DFT results

formula	system	theory	remark	log10 of the equilibrium fractional coverage by the intact molecule, ignoring reactions (250 °C)
bare Ru(0001)	bis(ethylcyclopentadienyl)ruthenium adsorbed on a full inhibitor layer of hexafluoroacetylacetone (enol) (bound by Hhfac → C5HO2F6* + ½ H2; 2.5 per nm²), less one molecule per cell,, 1.57 nm² cell, gas at 10 Pa	transition-state theory on r²SCAN+rVV10	not checked against measurements; with estimated vibrations	0.0
amorphous Al2O3 surface with an OH density of 7.2 nm⁻²	tricarbonyl(trimethylenemethane)ruthenium adsorbed on a full inhibitor layer of aniline (bound by aniline + OH* → C6H6N* + H2O; 4.5 per nm²), 1.11 nm² cell, gas at 10 Pa	transition-state theory on rev-vdW-DF2//r²SCAN+rVV10	not checked against measurements; one patch of a glass that a learned potential made; the slab has a lower form; with estimated vibrations	-10.5
amorphous Si3N4 with 4.3 NH2 and 4.3 NH per nm²	tris(acetylacetonato)ruthenium adsorbed on a full inhibitor layer of acetic acid (bound by AcOH + NH2* → C2H3O2* + NH3; 4.3 per nm²), less one molecule per cell,, 1.16 nm² cell, gas at 10 Pa	transition-state theory on optB88-vdW//r²SCAN+rVV10	not checked against measurements; one patch of a glass that a learned potential made; the slab has a lower form; with estimated vibrations	-1.4
Mo native oxide, modeled as a-MoO3 with 4.1 OH/nm²	tricarbonyl(trimethylenemethane)ruthenium adsorbed, 1.46 nm² cell, gas at 10 Pa	transition-state theory on r²SCAN+rVV10	not checked against measurements; one patch of a glass that a learned potential made	-6.8